Calculations on Au in an interstitial position in α-germanium telluride with r2SCAN+rVV10 yield an Au–Ge nearest-neighbour bond length for charge -1 of 2.43 Å.